Computed values

Compound; System; Method; Summed spin population Σρ(C) [electrons]; Summed spin population Σρ(Fe) [electrons]; Summed spin population Σρ(Si) [electrons]
4H-carborundum; Fe dopant on a Si site, 4H host, h site of the Si sublattice, -1 charge state, spin-5/2, near-C3v symmetry; PBEsol on HSE06 geometries; 1.04; 3.54; 0.42